DFT results

[r2SCAN on r2SCAN+rVV10 geometries] adsorbate-free Ta(110), surface Ta atom (bonded to H and 10 Ta; level with the adsorbate-free surface's top heavy atom; one of 2 alike) beside the adsorbed product of the step N2H4 → NHNH2* + H* (N2H4 dissociates at a bond to H), surface coverage 0.81 nm⁻² (remark: the product may have lower forms): ground-state Bader charge of Ta = 0.04 e, Ta Bader charge (core-hole state, incl. hole charge) = -0.64 e, spread of initial-state Ta 4f7/2 binding-energy shifts over like sites (maximum minus minimum) = 0.06 eV